Simulation summary

At the DFT (PBE) level, a substitutional carbon impurity at the nitrogen site (C(N)) (site 3 of 3) in ordered Hf0.6Ti0.4N (space group #71) (10% C) shows a density of states within about 0.4 eV of the Fermi level of 0.359 states/eV per atom. At the PW91 level, a neutral I interstitial in LiPbOI (space group C2/m) (24-atom cell, from the pure elements) shows a formation energy of 0.7 eV.